When the AgCrF7 (001) surface [Pnma, No. 62] (2 F (out of CrF2) termination above F, Cr (out of CrF2), F, 2 F, F, Ag, Ag, F, 2 F, F, CrF2, F, F and CrF2, from the bulk band edges) is calculated with DFT (r2SCAN), the electron affinity is 8.18 eV.
We ran r²SCAN+rVV10 with HSE06 band edges on the S vacancy (V_{S}) in RbKS [Pnma, No. 62] (in the growth that favours it most) (remark: further charges may be stable) and found that its formation energy with Fermi level in mid gap is -0.03 eV.